Simulation summary

NO/Al(111), clean surface (coverage 0.91 per nm², intact) was studied in rev-vdW-DF2 (remark: at best metastable, as a reacted form is lower in r2SCAN+rVV10), where its shortest O-Al bond length between adsorbate and surface equals 1.79 Å. Within rev-vdW-DF2, atomic O adsorbed on Al/Co-terminated CoAl(110) precovered with 6.6 AlCl per nm² (0.91 nm² cell) is found to have a minimum adsorbate–surface O–Al distance of 1.83 Å and a minimum adsorbate–surface O–Co distance of 1.93 Å.